First-principles data

H transfer to the surface, Mo((CH₃)₃CN)2(N(CH₃)₂)2* → Mo(CH₃C(CH₂)(CH₃)N)((CH₃)₃CN)(N(CH₃)₂)2* + H*, on the (110) surface of molybdenum carrying 5.7 preadsorbed CH₃ per nm², 1.75 nm² cell by harmonic transition-state theory on RPBE//rev-vdW-DF2 (remark: getting through the layer probably has a higher barrier; may be too fast, as any rise to the separated fragments isn't counted; the reactant is unbound in this method, so this means little) => log10 of the forward rate constant in s⁻¹ (200 °C) -45.0, log10 of the forward rate constant in s⁻¹ (300 °C) -36.2, log10 of the forward rate constant in s⁻¹ (400 °C) -30.0
dissociation of Si₂H₆* into SiH₃SiH₂* and H* on the Si-terminated C54 TiSi₂(111) surface precovered with 5.9 I atoms/nm², 1.36 nm² cell by harmonic transition-state theory on rev-vdW-DF2 (remark: this method missed its lab check on clean surfaces' barriers; the layer has a lower arrangement that the search missed; the surface itself rearranges; the layer rearranges into a higher form than its reference, and a lower one may exist) => log10 of the forward rate constant in s⁻¹ (200 °C) 5.4, log10 of the forward rate constant in s⁻¹ (300 °C) 6.4, log10 of the forward rate constant in s⁻¹ (400 °C) 7.1
reaction Ru(C6H6)(tmm)* → Ru(tmm)* + C6H6* on Ru(0001) precovered with 7.5 NH per nm², 1.59 nm² cell, tmm: trimethylenemethane by harmonic transition-state theory on RPBE//rev-vdW-DF2 (remark: the layer has a lower arrangement that the search missed; the path may rise further; only an estimate, as no saddle converged; may be too fast, as any rise to the separated fragments isn't counted; the reactant is unbound in this method, so this means little) => log10 of the forward rate constant in s⁻¹ (200 °C) 3.6, log10 of the forward rate constant in s⁻¹ (300 °C) 5.2, log10 of the forward rate constant in s⁻¹ (400 °C) 6.3
reaction RhCp(CO)2* + O* → Rh(CO)2* + cyclo[CH(O)CHCHCHCH]* on Rh(211) precovered with 7.9 O per nm², 1.78 nm² cell by harmonic transition-state theory on r2SCAN+rVV10//rev-vdW-DF2 (remark: the same calculation in rev-vdW-DF2 missed its lab check on clean surfaces' barriers; the layer rearranges into a higher form than its reference, and a lower one may exist; an adsorbate's ring lies on the surface, and has nearly left its metal; the slab's lower magnetic state isn't used; may be too fast, as any rise to the separated fragments isn't counted) => log10 of the forward rate constant in s⁻¹ (200 °C, per site at unit coverages) -3.3, log10 of the forward rate constant in s⁻¹ (300 °C, per site at unit coverages) -0.4, log10 of the forward rate constant in s⁻¹ (400 °C, per site at unit coverages) 1.6
the reaction Ir(hfac)(CO)2* → Ir(hfac)(CO)* + CO* on Ir(211) precovered with 4.4 Al per nm², 1.82 nm² cell, hfac: hexafluoroacetylacetonate by harmonic transition-state theory on RPBE//rev-vdW-DF2 (remark: it may split as it lands; may be too fast, as any rise to the separated fragments isn't counted) => log10 of the forward rate constant in s⁻¹ (200 °C) 9.8, log10 of the forward rate constant in s⁻¹ (300 °C) 10.4, log10 of the forward rate constant in s⁻¹ (400 °C) 10.8
dissociation of adsorbed Pt(CH₂CHCH₂) into Pt* and CH₂CHCH₂* on Pt(111) by harmonic transition-state theory on rev-vdW-DF2 (remark: this method missed its lab check on barriers) => log10 of the forward rate constant in s⁻¹ (200 °C) 5.2, log10 of the forward rate constant in s⁻¹ (300 °C) 6.5, log10 of the forward rate constant in s⁻¹ (400 °C) 7.3, log10 of the backward rate constant in s⁻¹ (300 °C, per site at unit coverages) 9.7
Si₂H₆* + I* → SiH₃SiH₂* + HI* at the Si-terminated (110) facet of Mo₃Si with 5.9 I per nm² already preadsorbed, 1.35 nm² cell by harmonic transition-state theory on r2SCAN+rVV10//rev-vdW-DF2 (remark: the same calculation in rev-vdW-DF2 missed its lab check on clean surfaces' barriers; it may split as it lands; the barrier may be too high, as the path starts above the reactants' lowest state; the layer rearranges into a higher form than its reference, and a lower one may exist) => log10 of the forward rate constant in s⁻¹ (200 °C, per site at unit coverages) -2.9, log10 of the forward rate constant in s⁻¹ (300 °C, per site at unit coverages) -0.4, log10 of the forward rate constant in s⁻¹ (400 °C, per site at unit coverages) 1.3
H elimination from adsorbed SiH₃CH₃ to adsorbed SiH₂CH₃ on Si-terminated IrSi(011) (lattice axes b < a < c) carrying 5.1 F/nm², 1.57 nm² cell by harmonic transition-state theory on r2SCAN+rVV10//rev-vdW-DF2 (remark: the same calculation in rev-vdW-DF2 missed its lab check on clean surfaces' barriers; it may split as it lands) => log10 of the forward rate constant in s⁻¹ (200 °C) 11.7, log10 of the forward rate constant in s⁻¹ (300 °C) 11.8, log10 of the forward rate constant in s⁻¹ (400 °C) 11.8
N(CH₃)₂–H bond-breaking step HN(CH₃)₂* → N(CH₃)₂* + H* on Al-terminated D023-ZrAl₃(110) by harmonic transition-state theory on RPBE//rev-vdW-DF2 => log10 of the forward rate constant in s⁻¹ (200 °C) 4.4, log10 of the forward rate constant in s⁻¹ (300 °C) 6.0, log10 of the forward rate constant in s⁻¹ (400 °C) 7.1, log10 of the backward rate constant in s⁻¹ (300 °C, per site at unit coverages) 1.3, log10 of the reaction probability per collision from the gas (300 °C) -6.0
Br loss from SiBrI* to give SiI* and Br* on the Si-terminated (210) facet of HfSi (axis convention b < c < a) by harmonic transition-state theory on RPBE//rev-vdW-DF2 => log10 of the forward rate constant in s⁻¹ (200 °C) 11.5, log10 of the forward rate constant in s⁻¹ (300 °C) 11.7, log10 of the forward rate constant in s⁻¹ (400 °C) 11.9, log10 of the backward rate constant in s⁻¹ (300 °C, per site at unit coverages) 9.0
reaction of adsorbed Hf(NH₃)Br to give adsorbed Hf(HBr)(NH₂) on a slab of HfN(100) terminated by Hf/N by harmonic transition-state theory on RPBE//rev-vdW-DF2 (remark: the path's real top is probably higher; only an estimate, as no saddle converged; a reactant or product has no intact minimum) => log10 of the forward rate constant in s⁻¹ (200 °C) -4.3, log10 of the forward rate constant in s⁻¹ (300 °C) -1.3, log10 of the forward rate constant in s⁻¹ (400 °C) 0.7
decomposition of SiBr₂I* into SiBrI* and Br* over the Mo/Si-terminated (110) facet of MoSi₂ in its tetragonal phase by harmonic transition-state theory on r2SCAN+rVV10//rev-vdW-DF2 (remark: the same calculation in rev-vdW-DF2 missed its lab check on barriers) => log10 of the forward rate constant in s⁻¹ (200 °C) 11.5, log10 of the forward rate constant in s⁻¹ (300 °C) 11.6, log10 of the forward rate constant in s⁻¹ (400 °C) 11.8, log10 of the backward rate constant in s⁻¹ (300 °C, per site at unit coverages) 9.1